| Formula | System | Functional | Remark | Hf 4f7/2 core-level shift with respect to the substrate line [eV] | Initial-state contribution to the substrate-referenced hafnium 4f7/2 binding-energy shift [eV] | Screening component of the substrate-referenced hafnium 4f7/2 binding-energy shift [eV] |
|---|---|---|---|---|---|---|
| hydroxylated monoclinic HfO2(001), with 7.6 bridging OH per nm² | surface Hf atom (bonded to 6 O, and to Cl of the adsorbate; 1.1 Å below the adsorbate-free surface's top heavy atom) beside intact adsorbed AlCl3, coverage 0.95 per nm² | r2SCAN ΔSCF on r2SCAN+rVV10 geometries | its lab check passed, but had no case like this; at best metastable, as a reacted form is lower; less sure for a transition metal in a compound | 0.43 | 0.28 | 0.15 |